First-principles data

## CH2CCHC on Co/Si-terminated CoSi2(110)
optB88-vdW//rev-vdW-DF2 results
remark: the same calculation in rev-vdW-DF2 missed its lab check
formation energy ΔEf with respect to gaseous CH4 and H2: 4.71 eV

## MoBr on Si-terminated Mo3Si(110)
optB88-vdW//rev-vdW-DF2 results
remark: the same calculation in rev-vdW-DF2 missed its lab check
formation energy referenced to solid Mo and gas-phase HBr and H2: -0.99 eV

## an N vacancy near the interface of Al2O3 on GaN(0001), 6.1 Å into the GaN from interface 2, the N face, (000-1), of GaN against Al2O3, at a site bonded to 4 Ga, Fermi level at the VBM of GaN, against N2 molecules
DFT-r2SCAN results
remark: one site in one model; not converged with the cell's size; not checked against measurements
E_f (q = +3): 1.65 eV

## cyclo[CCHCHCHCH] adsorbed on Si-terminated NiSi2(111)
rev-vdW-DF2 results
remark: this method missed its lab check
formation energy ΔEf with respect to gaseous CH4 and H2: 5.55 eV